Simulation summary

Calculations on Pt2SnZrSe8 (P1) (under biaxial strain of +1% in the (001) plane) with r2SCAN+rVV10 yield a calculated smallest direct gap of 1.054 eV.

With LDA, we obtain for Ga3N2Sb (R32) a calculated smallest direct gap of 1.242 eV.